DFT results

- PdSn [Pnma], -1.6% uniaxial strain along [010]: PBEsol+DMFT maximum long-time d-shell magnetic moment in the paramagnetic phase 0.007 Bohr magnetons, maximum short-time (τ = 0) d-shell moment 0.707 Bohr magnetons, quasi-particle mass in units of the bare band mass 1.011
- Cd$_{4}$Fe$_{5}$Mn [P4/mmm, no. 123]: PBEsol+DMFT maximum long-time d-shell magnetic moment in the paramagnetic phase 2.344 Bohr magnetons, maximum short-time (τ = 0) d-shell moment 2.577 Bohr magnetons
- HfMnCu$_{2}$S$_{4}$ [I$\bar{4}$2m, no. 121], (010) plane strained biaxially by +2%, remaining dimensions unchanged: PBEsol+DMFT maximum long-time d-shell magnetic moment in the paramagnetic phase 4.785 Bohr magnetons, maximum short-time (τ = 0) d-shell moment 4.808 Bohr magnetons
- Mn$_{3}$MgSSe$_{3}$ [P3m1, no. 156], cell parameters taken from MgZn$_{3}$SSe$_{3}$: PBEsol+DMFT maximum long-time d-shell magnetic moment in the paramagnetic phase 4.752 Bohr magnetons, maximum short-time (τ = 0) d-shell moment 4.777 Bohr magnetons
- chromium(II) diphosphate (Cr$_{2}$P$_{2}$O$_{7}$) [P2$_{1}$/c, no. 14], cell parameters taken from Co$_{2}$P$_{2}$O$_{7}$: PBEsol+DMFT maximum long-time d-shell magnetic moment in the paramagnetic phase 3.903 Bohr magnetons, maximum short-time (τ = 0) d-shell moment 3.946 Bohr magnetons
- Al$_{3}$Co$_{2}$W$_{3}$ [P$\bar{6}$2m, no. 189], (11$\bar{2}$0)-plane biaxial strain: -2.4%: PBEsol+DMFT maximum long-time d-shell magnetic moment in the paramagnetic phase 0.135 Bohr magnetons, maximum short-time (τ = 0) d-shell moment 1.453 Bohr magnetons, quasi-particle mass in units of the bare band mass 1.110
- RuTiSrBaO$_{6}$ [F$\bar{4}$3m, no. 216]: PBEsol+DMFT maximum long-time d-shell magnetic moment in the paramagnetic phase 1.559 Bohr magnetons, maximum short-time (τ = 0) d-shell moment 1.992 Bohr magnetons
- Ga$_{2}$Fe$_{6}$N [P4/mmm, no. 123], (001) plane strained biaxially by +2.4%, remaining dimensions unchanged: PBEsol+DMFT maximum long-time d-shell magnetic moment in the paramagnetic phase 1.842 Bohr magnetons, maximum short-time (τ = 0) d-shell moment 2.357 Bohr magnetons